First-principles data

crystal & space group & case & theory & remark & formation energy E_f [eV] \\
\hline
AgMg2Ca3 & C2/m, no. 12 & neutral interstitial H atom, 36-atom supercell, referenced to the pure elements & optB88-vdW & doubtful: it includes the strain energy of another functional's geometry & -0.5 \\